Calculations on an isolated pair of neutral Cs and Os atoms (lowest electronic state found) with scalar-relativistic r2SCAN yield a HOMO level at 0.9 Å separation of -2.12 eV, a HOMO level at 1 Å separation of -2.66 eV, a HOMO level at 1.1 Å separation of -4.16 eV, a HOMO level at 1.2 Å separation of -5.47 eV, a HOMO level at 1.3 Å separation of -4.87 eV and a HOMO level at 1.4 Å separation of -4.67 eV.

Calculations on a neutral He atom interacting with a neutral Ni atom in vacuum (lowest-energy electronic state found) with scalar-relativistic r2SCAN yield a HOMO level at 2 Å separation of -4.51 eV, a HOMO level at 2.2 Å separation of -4.62 eV, a HOMO level at 2.4 Å separation of -4.73 eV, a HOMO level at 2.6 Å separation of -4.82 eV and a HOMO level at 2.8 Å separation of -4.89 eV.

With scalar-relativistic r2SCAN, we obtain for a neutral Li atom interacting with a neutral Cd atom in vacuum (lowest-energy electronic state found) a HOMO level at 0.35 Å separation of -4.33 eV, a HOMO level at 0.4 Å separation of -4.39 eV, a HOMO level at 0.45 Å separation of -4.45 eV, a HOMO level at 0.5 Å separation of -4.50 eV, a HOMO level at 0.6 Å separation of -4.47 eV and a HOMO level at 0.7 Å separation of -4.26 eV.

With scalar-relativistic r2SCAN, we obtain for a neutral S atom interacting with a neutral Lu atom in vacuum (lowest-energy electronic state found) a HOMO level at 2 Å separation of -4.39 eV.

With scalar-relativistic r2SCAN, we obtain for a neutral Mn atom interacting with a neutral In atom in vacuum (lowest-energy electronic state found) a HOMO level at 0.7 Å separation of -4.69 eV, a HOMO level at 0.8 Å separation of -4.89 eV, a HOMO level at 0.9 Å separation of -4.96 eV, a HOMO level at 1 Å separation of -3.98 eV, a HOMO level at 1.1 Å separation of -4.61 eV and a HOMO level at 1.2 Å separation of -4.77 eV.

Calculations on a neutral Os atom interacting with a neutral Pt atom in vacuum (lowest-energy electronic state found) with scalar-relativistic r2SCAN yield a HOMO level at 1 Å separation of -5.40 eV, a HOMO level at 1.1 Å separation of -4.56 eV, a HOMO level at 1.2 Å separation of -4.22 eV, a HOMO level at 1.3 Å separation of -4.30 eV, a HOMO level at 1.4 Å separation of -4.39 eV and a HOMO level at 1.5 Å separation of -4.49 eV.

Calculations on a neutral H atom interacting with a neutral Hg atom in vacuum (lowest-energy electronic state found) with scalar-relativistic r2SCAN yield a HOMO level at 0.7 Å separation of -3.24 eV, a HOMO level at 0.8 Å separation of -3.36 eV, a HOMO level at 0.9 Å separation of -3.51 eV, a HOMO level at 1 Å separation of -3.70 eV, a HOMO level at 1.1 Å separation of -3.91 eV and a HOMO level at 1.2 Å separation of -4.13 eV.

With scalar-relativistic r2SCAN, we obtain for a neutral Br atom interacting with a neutral Zr atom in vacuum (lowest-energy electronic state found) a HOMO level at 0.7 Å separation of -3.08 eV, a HOMO level at 0.8 Å separation of -3.07 eV, a HOMO level at 0.9 Å separation of -3.14 eV, a HOMO level at 1 Å separation of -3.28 eV, a HOMO level at 1.1 Å separation of -2.83 eV and a HOMO level at 1.2 Å separation of -2.95 eV.